When hexagonal Be2Ta (P6/mmm, no. 191) is calculated with PBEsol, the density of states within about 0.2 eV of the Fermi level is 0.315 states/eV per atom, the mean Fermi velocity is 5.495 10⁵ m/s, the Drude plasma energy (mean over directions) is 4.950 eV, the Drude plasma energy (in the basal plane) is 3.602 eV, the Drude plasma energy (along c) is 6.897 eV and the resistivity times mean free path, ρλ (mean over directions) is 11.96 10⁻¹⁶ Ω m².
We ran PBEsol on hexagonal YCu2Al3 (P6/mmm, no. 191) (+3% shear strain between [0001] and [11-20]) and found that its density of states within about 0.2 eV of the Fermi level is 0.266 states/eV per atom, its energy relative to the unstrained cell is 3.809 meV/atom and its shear stress is 2.512 GPa.
When YCu2Al (R-3m) is calculated with HSE06, the density of states within about 0.2 eV of the Fermi level is 0.298 states/eV per atom and the mean Fermi velocity is 7.795 10⁵ m/s.
When rhombohedral Ti3Ru4Cu (R-3m, no. 166) is calculated with r2SCAN, the density of states within about 0.2 eV of the Fermi level is 0.642 states/eV per atom.
We ran PBEsol on tetragonal LiPd5As (P4/mmm, no. 123) (remark: doubtful) and found that its density of states within about 0.2 eV of the Fermi level is 0.473 states/eV per atom.
When tetragonal Cd4SnSe5 (I4/mmm, no. 139) (-1% uniaxial strain along [110]) is calculated with HSE06, the density of states within about 0.2 eV of the Fermi level is 0.102 states/eV per atom, the energy relative to the unstrained cell is 0.718 meV/atom and the uniaxial stress, positive in tension is -0.925 GPa.
When monoclinic Zr2VTiSi4 (Pm, no. 6) is calculated with r2SCAN, the density of states within about 0.2 eV of the Fermi level is 0.468 states/eV per atom.
When Ti3Hf (Amm2) (on the lattice of Ti3Nb) is calculated with PBEsol, the density of states within about 0.2 eV of the Fermi level is 1.225 states/eV per atom, the mean Fermi velocity is 2.742 10⁵ m/s, the Drude plasma energy (mean over directions) is 4.200 eV and the resistivity times mean free path, ρλ (mean over directions) is 9.285 10⁻¹⁶ Ω m².
We ran optB88-vdW on orthorhombic CaAu2 (Imma, no. 74) and found that its density of states within about 0.2 eV of the Fermi level is 0.311 states/eV per atom.
When tetragonal LaMnSi3 (I4mm, no. 107) is calculated with PBEsol, the density of states within about 0.2 eV of the Fermi level is 0.593 states/eV per atom, the shear modulus (Hill average) is 61.82 GPa, the Young's modulus (Hill average) is 157.0 GPa, the elastic constant C11 is 189.8 GPa, the elastic constant C12 is 67.42 GPa and the elastic constant C13 is 81.44 GPa.
We ran LAK on InZrAg (P63/mmc) and found that its density of states within about 0.2 eV of the Fermi level is 0.796 states/eV per atom.
When infinite-layer CaCuO2 is calculated with PBEsol, the density of states within about 0.2 eV of the Fermi level is 0.173 states/eV per atom and the mean Fermi velocity is 6.768 10⁵ m/s.
When cubic SrAg5 (F-43m, no. 216) (at 0.5 GPa) is calculated with LDA (remark: doubtful), the density of states within about 0.2 eV of the Fermi level is 0.501 states/eV per atom.
When beta-cobalt aluminide (+3% biaxial strain in the (111) plane, other dimensions held) is calculated with LDA, the density of states within about 0.2 eV of the Fermi level is 0.540 states/eV per atom, the mean Fermi velocity is 2.949 10⁵ m/s, the energy relative to the unstrained cell is 29.82 meV/atom and the mean in-plane stress, positive in tension is 13.40 GPa.
When tetragonal ZrRuIrSi2 (I-4m2, no. 119) (on the lattice of ZrRuCoSi2) is calculated with r2SCAN, the density of states within about 0.2 eV of the Fermi level is 0.402 states/eV per atom, the Drude plasma energy (mean over directions) is 5.218 eV, the Drude plasma energy (in the basal plane) is 4.504 eV, the Drude plasma energy (along c) is 6.413 eV, the resistivity times mean free path, ρλ (mean over directions) is 12.19 10⁻¹⁶ Ω m² and the resistivity times mean free path, ρλ (in the basal plane) is 15.41 10⁻¹⁶ Ω m².
When trigonal MnNi3Ga2 (P-3m1, no. 164) is calculated with HSEsol, the density of states within about 0.2 eV of the Fermi level is 0.356 states/eV per atom, the spin polarisation near the Fermi level is -35.32 % and the largest spin moment on one atom is 4.117 μB.
When cubic Mg2PtZn (Fm-3m, no. 225) is calculated with WC, the density of states within about 0.2 eV of the Fermi level is 0.301 states/eV per atom and the mean Fermi velocity is 10.83 10⁵ m/s.
When Sr2RhAg (P4/mmm) is calculated with PBEsol (remark: doubtful), the density of states within about 0.2 eV of the Fermi level is 0.275 states/eV per atom.
When NiAgTe (F-43m) is calculated with WC, the density of states within about 0.2 eV of the Fermi level is 0.563 states/eV per atom and the mean Fermi velocity is 5.500 10⁵ m/s.
We ran HSE06 on infinite-layer SrCuO2 (P4/mmm, no. 123) (+3.6% uniaxial strain along [110]) and found that its density of states within about 0.2 eV of the Fermi level is 0.144 states/eV per atom.
We ran r²SCAN+SOC on tetragonal NbMoAg2Al4 (P-4m2, no. 115) (on the lattice of NbMoCu2Al4) and found that its density of states within about 0.2 eV of the Fermi level is 0.579 states/eV per atom.
When monoclinic MoRu2 (C2/c, no. 15) (on the lattice of MoNi2) is calculated with SOGGA, the density of states within about 0.2 eV of the Fermi level is 0.686 states/eV per atom.
We ran HSE12 on orthorhombic Ti3Ga5 (Pmmm, no. 47) and found that its density of states within about 0.2 eV of the Fermi level is 0.335 states/eV per atom.
We ran r²SCAN+D3(BJ) on 1T-SiTe2 (P-3m1) (+2% uniaxial strain along [11-20]) and found that its density of states within about 0.2 eV of the Fermi level is 0.384 states/eV per atom, its mean Fermi velocity is 5.044 10⁵ m/s, its energy relative to the unstrained cell is 1.312 meV/atom and its uniaxial stress, positive in tension is 0.856 GPa.